Computed values

Compound & Functional & Remark & Ti–Br distance in the transition state, breaking bond [Å] & Br–Si distance in the transition state, forming bond [Å] & abs(ν$_{imag}$) at the TS, rigid slab [cm-1] & Q$_{ads}$^TS (Bader, net) [e] & E$_{ZPE}$(TS) − E$_{ZPE}$(IS) [eV] \\
\hline
surface reaction TiBr$_{4}$* + SiI$_{3}$* → TiBr$_{3}$* + SiBrI$_{3}$* on an Si-terminated (210) slab of TiSi (axes b < c < a) & rev-vdW-DF2 & close to its periodic image, so may depend on the cell's size & 3.69 & 3.13 & 45 & -1.34 & 0.00 \\